Simulation summary

UCoSn (P-62m); GGA-PBEsol; electronic DOS in a window of about ±0.2 eV centered on the Fermi energy 1.700 states/eV per atom; spin polarisation in the vicinity of the Fermi level 75.89 %; highest spin magnetic moment among all atomic sites 1.761 μ_B
rhombohedral In4Ag2PdLa (10-10) surface (R-3m), 6.7 Å film; r²SCAN; electronic DOS in a window of about ±0.2 eV centered on the Fermi energy 0.527 states/eV per atom
Pt2ZrSr, (110)-oriented film, about 10 Å thick (on the ordered crystal's own axes), with Ca for the outermost Sr; GGA-PBEsol; electronic DOS in a window of about ±0.2 eV centered on the Fermi energy 0.615 states/eV per atom
LaBi2Sb2 (Cmcm), (001) surface, 4.7 Å film; GGA-PBEsol; electronic DOS in a window of about ±0.2 eV centered on the Fermi energy 0.419 states/eV per atom
tetragonal IrCaP (110) surface (I41md), 11.7 Å film; HSE; electronic DOS in a window of about ±0.2 eV centered on the Fermi energy 0.262 states/eV per atom
tetragonal SnPt7Sb2 (100) surface (I4/mmm), 4.0 Å film; r²SCAN; electronic DOS in a window of about ±0.2 eV centered on the Fermi energy 0.506 states/eV per atom
monoclinic Nb4GeSe8 (C2/m), freestanding sheet, 2 layers; GAM; electronic DOS in a window of about ±0.2 eV centered on the Fermi energy 0.553 states/eV per atom
Rh5Ge3, (100)-oriented film, about 14 Å thick, with Pd for the outermost Rh; HSE; electronic DOS in a window of about ±0.2 eV centered on the Fermi energy 0.372 states/eV per atom
Nb6Mo5Ge (Immm), (001) surface, 20.3 Å film; r²SCAN+SOC; electronic DOS in a window of about ±0.2 eV centered on the Fermi energy 0.696 states/eV per atom
Ni3CuAl2 (Cmmm), (100) surface, 3.5 Å film; HSE12s; electronic DOS in a window of about ±0.2 eV centered on the Fermi energy 0.446 states/eV per atom
hexagonal Ru2Mo (0001) surface (P63/mmc), 6.5 Å film; r²SCAN; electronic DOS in a window of about ±0.2 eV centered on the Fermi energy 1.331 states/eV per atom
Hf2MoPtSi2 (Pmn21), (110) surface, 9.7 Å film; r²SCAN; electronic DOS in a window of about ±0.2 eV centered on the Fermi energy 0.691 states/eV per atom